DFT results

| formula | symmetry | theory | result |
|---|---|---|---|
| Nb3Te | Pm-3n | PBEsol + spin-orbit coupling | Drude plasma frequency 4.6 eV; RMS Fermi speed 0.51 ×10⁶ m/s; sum of the spin-up and spin-down DOS at the Fermi energy 0.54 per eV per atom; λep 0.58; λtr 0.58; phonon energy ħω where cumulative λtr(ω) reaches λtr/2 19 meV |
| Zr3PtCu2Al3 | P-62m | r2SCAN meta-GGA | Drude plasma frequency 2.6 eV; RMS Fermi speed 0.32 ×10⁶ m/s; logarithmic average phonon frequency ω_log 18 meV; ħω̄_2 20 meV; λ⟨ω²⟩ 110 meV²; λ-weighted median phonon energy 18 meV |
| D0a TiCu3 | - | r2SCAN meta-GGA | Drude plasma frequency 3.8 eV; RMS Fermi speed 0.33 ×10⁶ m/s; sum of the spin-up and spin-down DOS at the Fermi energy 0.64 per eV per atom; λep 0.34; λtr 0.37; phonon energy ħω where cumulative λtr(ω) reaches λtr/2 17 meV |
| LaPdSi | I41md | r2SCAN meta-GGA | Drude plasma frequency 3.1 eV; RMS Fermi speed 0.37 ×10⁶ m/s; logarithmic average phonon frequency ω_log 14 meV; ħω̄_2 18 meV; λ⟨ω²⟩ 240 meV²; λ-weighted median phonon energy 13 meV |